Computed values

1. intermetallic Mn3Fe4 [No. 12], (100) facet, 8.0 Å film: DFT (LDA) average DOS within approximately ±0.2 eV of the Fermi level 1.362 states/eV per atom, spin polarization around the Fermi energy 31.26 %, max. atomic spin moment ms 2.537 Bohr magnetons
2. molybdenum cobalt nickel silicide MoCoNi2Si5 [No. 119], (100) facet, 3.8 Å film: DFT-r2SCAN workfunction 4.54 eV
3. NpCu2Ge2 [I4/mmm], (100) surface, 4.0 Å film: DFT-HSE06 average DOS within approximately ±0.2 eV of the Fermi level 0.220 states/eV per atom, spin polarization around the Fermi energy 12.33 %, max. atomic spin moment ms 3.785 Bohr magnetons
4. intermetallic TaMn4Cd [No. 216]: DFT-PBEsol average DOS within approximately ±0.4 eV of the Fermi level 1.192 states/eV per atom, spin polarization around the Fermi energy 32.12 %, max. atomic spin moment ms 0.603 Bohr magnetons
5. As2Ga5N2Sb [No. 160], (11-20) facet, 7.4 Å film: DFT-r2SCAN surface energy per unit area -0.05 J m-2
6. intermetallic Ni2CuAl3 [No. 123], Pd-on-Cu substitution, 1 in 4: PET-OMat-S (machine-learned potential) substitutional energy -1.28 eV
7. intermetallic V2Ir3Al [No. 123]: r²SCAN+SOC average DOS within approximately ±0.4 eV of the Fermi level 0.752 states/eV per atom
8. AlCu2GaS2Se2 [No. 5], Cl-on-S substitution, 25% Cl: DD-RSH-CAM (remark: doubtful) total spin moment per cell 0.500 Bohr magnetons, max. atomic spin moment ms 0.141 Bohr magnetons
9. rubidium copper gold chloride Rb2CuAuCl6 [No. 139]: TASK (remark: doubtful) theoretical energy gap between occupied and unoccupied states 0.298 eV
10. black orthorhombic caesium lead triiodide, (001) facet, 8.8 Å film: DFT-PBEsol surface energy per unit area 0.13 J m-2
11. AlGa3N2P2 [No. 38], Zn-on-Ga substitution (site 1 of 2), 1 in 18: DFT-r2SCAN substitutional energy 0.79 eV
12. zinc-blende MgSe [F-43m], Cr substituting for Mg, 6.25% Cr: SCAN+rVV10 total spin moment per cell 4.001 Bohr magnetons, max. atomic spin moment ms 3.757 Bohr magnetons
13. L12 Pt3In [Pm-3m], Zn substituting for Pt, 1 in 24: DFT-r2SCAN lattice parameter a 4.013 Å, mean distance between the dopant and its 12 nearest neighbours 2.811 Å, relative variation of the volume per atom -0.131 %
14. magnesium scandium bromide MgSc2Br6 [No. 12]: DFT (LDA) average DOS within approximately ±0.2 eV of the Fermi level 0.638 states/eV per atom
15. barium lanthanum antimonide BaLa5Sb6 [No. 12], (010) facet, 13.9 Å film: DFT-HSE06 workfunction 3.95 eV
16. potassium cadmium fluoride KCd2F5 [No. 71]: DFT-PBEsol (remark: doubtful) directional harmonic mean hole mass ⟨1/mh*⟩⁻¹ 8.181 m0